rev-vdW-DF2 run on OH-terminated α-cristobalite SiO2(101) with 4.9 single Si-OH groups per nm², band of the antisymmetric Si-C stretch of CH3 bonded to Si (mixed with the rock of CH3 bonded to Si; one mode per cell) at the reacting site before the step O-SiMe3* + MgCp2 → O-Mg(C5H5)* + Si(C5H5)Me3 (earlier: SiMe3(NMe2) binds at O-H and loses NMe2 as HNMe2), 1.6 nm² cell (remark: such values missed their lab check in r2SCAN+rVV10; less sure, as it couples to atoms that were held) finished: harmonic wavenumber = 678 cm-1
PBEsol at r2SCAN's lattice run on polar orthorhombic hafnium oxide (space group #29), lanthanum-hydrogen pair (La_Hf–H_i), charge -2, C1 symmetry, local vibrational mode: the 2nd highest of 3 finished: harmonic wavenumber = 1166 cm-1
rev-vdW-DF2 run on amorphous Si3N4 with 4.3 NH2 and 4.3 NH per nm², band of the symmetric N-H stretch of weakly hydrogen-bonded NH2 bonded to Si (one mode per cell) at the reacting site after the step N-H* + SiMe3(NMe2) → N-SiMe3* + HNMe2, 1.2 nm² cell (remark: such values missed their lab check in r2SCAN+rVV10; one small patch, and a learned potential made the glass; the product may have lower forms) finished: harmonic wavenumber = 3312 cm-1
r2SCAN+rVV10 run on clean Ru(0001), gain peak (mostly the N-C stretch of CH3 bonded to N) in the infrared difference spectrum (after less before, reacting groups only, field normal to the surface, 20 cm-1 line width) of the step NMe2* → MeN=CH2* + H* (earlier: NMe2 is adsorbed alone), 1.0 nm² cell (remark: such values missed their lab check in r2SCAN+rVV10; the product may have lower forms) finished: harmonic wavenumber = 1109 cm-1
PBEsol at r2SCAN's lattice run on α-alumina, nitrogen-vacancy pair (N_O–V_O), charge +3, C2 symmetry, local vibrational mode: the only one (remark: its lab check passed, but had no case like this) finished: harmonic wavenumber = 1004 cm-1